{"compound": "Cs2NiF5", "space_group": "P4/mmm", "system": "-3.6% uniaxial strain along [001], other dimensions held", "method": "PBEsol+U", "max. atomic spin moment m_s [μ_B]": 2.195}
{"compound": "BeMn4Se2Te3", "space_group": "Cm", "system": "on the lattice of BeCd4Se2Te3", "method": "GGA-PBEsol", "max. atomic spin moment m_s [μ_B]": 4.480}